{"formula": "Mg3RhAl3Si2", "sg": "P31m", "case": "neutral Si-site vacancy, 54-atom host supercell, chemical potentials taken from the elemental phases", "xc": "r²SCAN", "remark": "doubtful", "defect formation enthalpy ΔH_f [eV]": 0.77}
{"formula": "La8GeSe7", "sg": "I4/mmm", "case": "neutral La-site vacancy (site 3 of 3), 32-atom host supercell, chemical potentials taken from the elemental phases", "xc": "SevenNet-l3i5 (machine-learned potential)", "defect formation enthalpy ΔH_f [eV]": 2.53}